Computed values

hybrid DFT (HSE06) predicts that tetragonal Zr3Ag5(110) surface [P4/mmm, No. 123] (thickness t = 4.7 Å) (remark: doubtful: it includes the strain energy of another functional's geometry) has a surface energy per unit area of 1.2 J/m2. HISS gives the (110) surface of RhCo4Ga5 [P4/mmm] (6.1 Å film) (remark: doubtful: it includes the strain energy of another functional's geometry) a surface energy per unit area of 0.8 J/m2. DFT (PBEsol) gives trigonal MgZnS2(11-20) surface [P3m1, No. 156] (thickness t = 5.8 Å) a surface energy per unit area of 0.5 J/m2. DFT (PBEsol) predicts that orthorhombic Al5As3Sb2(010) surface [Imm2, No. 44] (thickness t = 10.4 Å) has a surface energy per unit area of 0.7 J/m2. DFT (r2SCAN) gives orthorhombic Cd5S3Te2(100) surface [Imm2, No. 44] (thickness t = 6.5 Å) a surface energy per unit area of 0.4 J/m2. hybrid DFT (HSE06) gives tetragonal BaLa2Zn3(110) surface [P4/mmm, No. 123] (thickness t = 8.0 Å) (remark: doubtful: it includes the strain energy of another functional's geometry) a surface energy per unit area of 0.7 J/m2. EAM (force field) predicts that the (0001) surface of Co2PtNi3 [R-3m] (6.2 Å film) has a surface energy per unit area of 2.3 J/m2. HISS gives tetragonal Ba9Ga4(001) surface [I4/m, No. 87] (thickness t = 8.4 Å) (remark: doubtful: it includes the strain energy of another functional's geometry) a surface energy per unit area of 0.4 J/m2. PET-OMat-S (machine-learned potential) gives the (100) surface of Si2CGe [Fmm2] (12.2 Å film) a surface energy per unit area of 1.0 J/m2. DFT (r2SCAN) predicts that cubic TiNbMo2(110) surface [Fm-3m, No. 225] (thickness t = 4.5 Å) has a surface energy per unit area of 2.5 J/m2. PET-OMat-S (machine-learned potential) predicts that tetragonal CsCuBr3(100) surface [I4/mmm, No. 139] (thickness t = 14.6 Å) has a surface energy per unit area of 0.1 J/m2. rVV10 gives the (11-20) surface of In3AlP4 [R-3m] (9.5 Å film) (remark: doubtful: it includes the strain energy of another functional's geometry) a surface energy per unit area of 0.6 J/m2. hybrid DFT (HSE06) predicts that trigonal BeZnTe2(11-20) surface [P3m1, No. 156] (thickness t = 8.2 Å) has a surface energy per unit area of 0.2 J/m2. LAK gives cubic KBaSb(110) surface [F-43m, No. 216] (thickness t = 8.6 Å) (remark: doubtful: it includes the strain energy of another functional's geometry) a surface energy per unit area of 0.4 J/m2. vdW-DF3-opt1 predicts that orthorhombic Pb4CdS5(010) surface [Immm, No. 71] (thickness t = 11.7 Å) (remark: doubtful: it includes the strain energy of another functional's geometry) has a surface energy per unit area of 0.3 J/m2. r2SCAN+rVV10 gives tetragonal Cu2CoBr4(101) surface [I-42m, No. 121] (thickness t = 9.9 Å) a surface energy per unit area of 0.2 J/m2. DFT (PBEsol) gives monoclinic Ru2O5(100) surface [C2/m, No. 12] (thickness t = 7.7 Å) a surface energy per unit area of 0.7 J/m2. DFT (r2SCAN) gives tetragonal K2HgSnSe4(100) surface [I-42m, No. 121] (thickness t = 12.0 Å) a surface energy per unit area of 0.2 J/m2. PBEsol+D3(BJ) gives CrB-type YGe(100) surface [Cmcm, No. 63] (thickness t = 10.6 Å) a surface energy per unit area of 2.2 J/m2. hybrid DFT (HSE06) predicts that orthorhombic Nb2Co3Ag(010) surface [Ama2, No. 40] (thickness t = 12.4 Å) (remark: doubtful: it includes the strain energy of another functional's geometry) has a surface energy per unit area of 2.1 J/m2. vdW-DF3-opt1 gives rhombohedral Rh3Al4(0001) surface [R-3m, No. 166] (thickness t = 13.4 Å) (remark: doubtful: it includes the strain energy of another functional's geometry) a surface energy per unit area of 1.7 J/m2. DFT (PBEsol) predicts that hexagonal MgCuP(11-20) surface [P6_3mc, No. 186] (thickness t = 11.8 Å) (remark: doubtful: the cells may differ in a second way, such as a distortion that only some of them made, so their differences needn't come from the stated change) has a surface energy per unit area of 1.0 J/m2. mBEEF gives the (001) surface of Pd5Se2 [C2/c] (13.6 Å film) (remark: doubtful: it includes the strain energy of another functional's geometry) a surface energy per unit area of 0.6 J/m2. PET-MAD-S 1.6 (machine-learned potential) gives orthorhombic UBN(100) surface [Cmcm, No. 63] (thickness t = 3.5 Å) a surface energy per unit area of 2.4 J/m2.